Simulation summary

DFT-HSE06 predicts that Ba2Mg4Au2ZnCd (P4mm) has a theoretical band gap of 0.00 eV.
r²SCAN+SOC predicts that SrCaAuN (Cmcm) (remark: doubtful: so small a gap may close between the k-points) has a theoretical band gap of 0.06 eV.
revPBE0 gives AlGeTaO6 (P42nm) a theoretical band gap of 4.51 eV.
HSE03 predicts that Ag5Si3 (C2/m) has a theoretical band gap of 0.00 eV.